Computed values

DFT-r2SCAN run on amorphous InGaZnO4 (cooled at 3 K/ps), O atom (neighbours Ga at 1.84 Å (which has 4 O), In at 2.10 Å (6 O), In at 2.12 Å (5 O); 2.5 Å from the defect) at interstitial H (charge -1; as H on metal; nearest metals Zn at 1.8 Å, In at 2.0 Å, In at 2.4 Å, Ga at 2.7 Å and Ga at 2.7 Å) (remark: such values missed their lab check; a learned potential made the glass; usually not the lowest form at this charge) finished: quadrupole coupling C_Q of ¹⁷O = 3.60 MHz, field-gradient asymmetry η = 0.45